1. LGSe (I-42d): PBE reciprocal of the direction-averaged inverse hole effective mass 0.429 m_e, G_VRH 17.93 GPa, Hill Young's modulus E_H 46.08 GPa, C11 51.40 GPa, C12 22.68 GPa